Computed values

According to DFT-PBEsol, Pt8PdCu2 (space group C2/m) has a bulk elastic modulus of 260 GPa.
At the vdW-DF-cx level, a Pb substitutional on Mo (14-fold site) in Mo4Cr3 (space group Cmmm) (1 out of 16) (remark: doubtful: it includes the strain energy of another functional's geometry) shows a substitutional energy of 2.0 eV.
At the DFT-PBEsol level, a (110)-oriented surface of MnP-type palladium monogermanide (space group Pnma) (t_film = 9.1 Å) shows a WF of 4.5 eV.
At the hybrid DFT (HSE06) level, a (100)-oriented surface of Ag2HgSI2 (space group Cmc21) (t_film = 20.3 Å) shows a CBM depth below vacuum of 4.1 eV.
According to hybrid DFT (HSE06), a (100)-oriented surface of CuSn4 (space group P4/nbm) (t_film = 12.6 Å) (remark: doubtful: the cells may differ in a second way, such as a distortion that only some of them made, so their differences needn't come from the stated change) has a density of states N(E) averaged over approximately EF ± 0.2 eV of 0.359 states/eV per atom.
At the r2SCAN+D3(BJ) level, CsRbAg2Br6 (space group I-4m2) shows a density of states N(E) averaged over approximately EF ± 0.4 eV of 0.234 states/eV per atom.
According to DFT (LDA), a Na substitutional on Ta in trirutile zinc tantalate (1 out of 8) (remark: doubtful: the moment doesn't fit the electron count, so bands are partly filled on this k-mesh) has a net spin magnetisation per cell of 1.632 μ_B and a maximum local spin moment of 0.393 μ_B.
According to DFT-PBEsol, Ba4SeSTe2 (space group Pmm2) has a hole effective mass (harmonic mean over directions) of 0.447 mₑ, an isotropic shear modulus μ (Hill approximation) of 20.62 GPa, an E_Hill of 52.10 GPa, a maximum zone-centre phonon frequency ω_max of the modelled cell of 172.3 cm^-1, a formation energy referenced to the Pmmn phases of Ba2SeTe and Ba2STe of 2.654 meV atom⁻¹ and a polycrystalline Poisson's ratio ν (Hill average) of 0.264.